Calculated properties

compound; system; method; remark; desorption energy of the volatile etch product [eV]
(-111) surface of β-ZrF4; reaction ZrBr2* + 2 F* → Zr vacancy + ZrF2Br2(g) at a top Zr atom (originally bonded to 6 F), 1.80 nm² cell; RPBE//r2SCAN+rVV10; "not checked against measurements; a state may be metastable"; -0.24
fluorinated (010)-oriented beta-phase Ga2O3, fluorine areal density 11.6×10¹⁴ cm⁻²; reaction Ga(hfac)2* + F* → Ga vacancy + GaF(hfac)2(g) at a top Ga atom (originally bonded to 3 F and 2 O), 1.37 nm² cell; RPBE//r2SCAN+rVV10; "not checked against measurements; a state may be metastable; the surface is metastable, as it has a lower form"; -0.75
(10-14) surface of CoCl2; reaction CoBr2* → Co vacancy + CoBr2(g) at a top Co atom (originally bonded to 5 Cl), 1.49 nm² cell; r2SCAN+rVV10; not checked against measurements; 2.83
(010) surface of YF3; reaction Y(HCOO)* + 2 F* → Y vacancy + YF2(HCOO)(g) at a top Y atom (originally bonded to 8 F), 1.66 nm² cell; r2SCAN+rVV10; not checked against measurements; 6.27
(100) surface of LiF; reaction LiCl* → Li vacancy + LiCl(g) at a top Li atom (originally bonded to 5 F), 1.18 nm² cell; ωB97M-V//r2SCAN+rVV10; not checked against measurements; 3.44
FeCl2(10-14); reaction FeH* + Cl* → Fe vacancy + FeHCl(g) at a top Fe atom (originally bonded to 5 Cl), 1.50 nm² cell; HSE06-D3(BJ)//r2SCAN+rVV10; "not checked against measurements; a structure isn't fully relaxed; includes a rearrangement of the surface; the vacancy's form may be peculiar to r2SCAN+rVV10"; 3.37
(10-14) surface of NiCl2; reaction Ni(CO)* + 2 Cl* → Ni vacancy + NiCl2(CO)(g) at a top Ni atom (originally bonded to 5 Cl), 1.44 nm² cell; RPBE//r2SCAN+rVV10; "not checked against measurements; another spin state is close in energy"; 1.12
(11-20) surface of α-AlF3; reaction Al(hfac)* + 2 F* → Al vacancy + AlF2(hfac)(g) at a top Al atom (originally bonded to 5 F), 1.39 nm² cell; r2SCAN+rVV10; not checked against measurements; 4.66
amorphous Al2O3 with 7.2×10¹⁴ F atoms/cm²; reaction Al(CO)* + 3 F* → Al vacancy + AlF3(CO)(g) at a top Al atom (originally bonded to 2 O and 2 F), 1.11 nm² cell; r2SCAN+rVV10; "not checked against measurements; a state may be metastable; one patch of a glass that a learned potential made; the surface is metastable, as it has a lower form"; 2.88
chlorinated m-HfO2(-111), Cl areal density 9.2 × 10¹⁴ cm⁻²; reaction Hf(dmae)* + 3 Cl* → Hf vacancy + HfCl3(dmae)(g) (dmae = 2-dimethylaminoethoxide) at a top Hf atom (originally bonded to 4 O and 3 Cl), 1.31 nm² cell; HSE06-D3(BJ)//r2SCAN+rVV10; "not checked against measurements; includes the strain of a crowded layer; may include a rearrangement of the surface"; 2.28
β-ZrF4(100); reaction Zr(CH3)2* + 2 F* → Zr vacancy + ZrF2(CH3)2(g) at a top Zr atom (originally bonded to 6 F), 1.54 nm² cell; RPBE//r2SCAN+rVV10; not checked against measurements; 0.23
pristine MgO(100) surface; reaction Mg(OCH3)2* + 2 H* (on O) → Mg vacancy holding 2 H + Mg(OCH3)2(g) at a top Mg atom (originally bonded to 5 O), 1.41 nm² cell; r2SCAN+rVV10; "not checked against measurements; a state may be metastable"; 3.94
CuCl2(001); reaction Cu(OCH3)2* → Cu vacancy + Cu(OCH3)2(g) at a top Cu atom (originally bonded to 4 Cl), 1.67 nm² cell; HSE06-D3(BJ)//r2SCAN+rVV10; "not checked against measurements; a lower magnetic state may exist; a state may be metastable; its electronic state is in doubt"; 4.22
bare wurtzite ZnO(10-10); reaction ZnCl2(en)* + 2 H* (on O) → Zn vacancy holding 2 H + ZnCl2(en)(g) (en = ethylenediamine) at a top Zn atom (originally bonded to 3 O), 1.34 nm² cell; rev-vdW-DF2//r2SCAN+rVV10; "not checked against measurements; a state may be metastable"; 3.01
amorphous form of HfF4; reaction Hf(CH3)* + 3 F* → Hf vacancy + HfF3(CH3)(g) at a top Hf atom (originally bonded to 6 F), 1.39 nm² cell; r2SCAN+rVV10; "not checked against measurements; one site of one small amorphous model"; 2.91
(0001) surface of LaF3; reaction La(CH3CN)* + 3 F* → La vacancy + LaF3(CH3CN)(g) at a top La atom (originally bonded to 9 F), 1.33 nm² cell; r2SCAN+rVV10; not checked against measurements; 6.09
(110) surface of ZnF2; reaction Zn(Me2amd)2* → Zn vacancy + Zn(Me2amd)2(g) (Me2amd = N,N'-dimethylacetamidinate) at a top Zn atom (originally bonded to 5 F), 1.65 nm² cell; RPBE//r2SCAN+rVV10; "not checked against measurements; a state may be metastable"; -0.03
(110) surface of CuCl; reaction Cu(CNCH3)* + Cl* → Cu vacancy + CuCl(CNCH3)(g) at a top Cu atom (originally bonded to 3 Cl), 1.60 nm² cell; ωB97M-V//r2SCAN+rVV10; "not checked against measurements; the whole slab distorted, so it may not be the real surface"; 2.11
5-coordinated surface site of ScF3 (100); reaction Sc(CH3)2* + F* → Sc vacancy + ScF(CH3)2(g) at a top Sc atom (originally bonded to 5 F), 1.62 nm² cell; ωB97M-V//r2SCAN+rVV10; "not checked against measurements; the vacancy's form may be peculiar to r2SCAN+rVV10"; 4.44
ZrO2(-111) (monoclinic, fluorinated surface, 18.0 F/nm²); reaction ZrI4* → Zr vacancy + ZrI4(g) at a top Zr atom (originally bonded to already come out onto the surface, 6.4 Å from its site, and has 6 F), in a rebuilt form of the surface, 1.33 nm² cell; HSE06-D3(BJ)//r2SCAN+rVV10; "not checked against measurements; a state may be metastable; includes a rearrangement of the surface; the surface has many rebuilt forms, and lower ones may exist; the surface is metastable, as it has a lower form"; 2.52
pristine Cu2O(111) surface; reaction Cu(OCH3)* + H* (on O) → Cu vacancy holding 1 H + Cu(OCH3)(g) at a top Cu atom (originally bonded to 1 O), 1.24 nm² cell; HSE06-D3(BJ)//r2SCAN+rVV10; "not checked against measurements; its electronic state is in doubt"; 3.35
Cu(111) with an adatom; reaction Cu(HCOO)2* → Cu(HCOO)2(g) at the added Cu atom (originally bonded to 3 Cu), 1.37 nm² cell; r2SCAN+rVV10; "not checked against measurements; a state may be metastable"; 2.80
Mo(110) with an adatom; reaction Mo(acac)2* → Mo(acac)2(g) at the added Mo atom (originally bonded to 4 Mo), 1.75 nm² cell; r2SCAN+rVV10; "not checked against measurements; a state may be metastable"; 7.76
delta-ZnCl2 (100); reaction Zn(THF)* + 2 Cl* → Zn vacancy + ZnCl2(THF)(g) at a top Zn atom (originally bonded to 4 Cl), 1.82 nm² cell; ωB97M-V//r2SCAN+rVV10; not checked against measurements; 2.45
(100) surface of AgCl; reaction Ag(NH3)* + Cl* → Ag vacancy + AgCl(NH3)(g) at a top Ag atom (originally bonded to 4 Cl), 1.81 nm² cell; RPBE//r2SCAN+rVV10; "not checked against measurements; the whole slab distorted, so it may not be the real surface"; -0.04
(10-14) surface of MgCl2; reaction MgBr* + Cl* → Mg vacancy + MgClBr(g) at a top Mg atom (originally bonded to 5 Cl), 1.56 nm² cell; ωB97M-V//r2SCAN+rVV10; not checked against measurements; 3.33
In2O3(111) (bixbyite, Ia-3, fluorinated surface, 3.4 F/nm²); reaction In(HCOO)2* + F* → In vacancy + InF(HCOO)2(g) at a top In atom (originally bonded to 3 O and 3 F), 1.78 nm² cell; rev-vdW-DF2//r2SCAN+rVV10; "not checked against measurements; a state may be metastable"; 4.40
fluorinated rutile SnO2(110), with 9.3 F per nm²; reaction Sn(CH3)2* + 2 F* → Sn vacancy + SnF2(CH3)2(g) at a top Sn atom (originally bonded to 5 O and 1 F), 1.29 nm² cell; RPBE//r2SCAN+rVV10; "not checked against measurements; a state may be metastable; sensitive to the slab's thickness"; 0.97
amorphous form of AlOF; reaction AlCl* + 2 F* → Al vacancy + AlF2Cl(g) at a top Al atom (originally bonded to 4 F and 2 O), in a rebuilt form of the surface, 1.39 nm² cell; rev-vdW-DF2//r2SCAN+rVV10; "not checked against measurements; one site of one small amorphous model"; 4.65
GaF3(01-12) with one added GaF3 unit; reaction Ga(acac)* + 2 F* → GaF2(acac)(g) at the added Ga atom (originally bonded to 6 F), 2.01 nm² cell; ωB97M-V//r2SCAN+rVV10; not checked against measurements; 2.67
(10-10) surface of LaCl3; reaction La(py)2* + 3 Cl* → La vacancy + LaCl3(py)2(g) (py = pyridine) at a top La atom (originally bonded to 8 Cl), 1.96 nm² cell; r2SCAN+rVV10; "not checked against measurements; a state may be metastable"; 4.23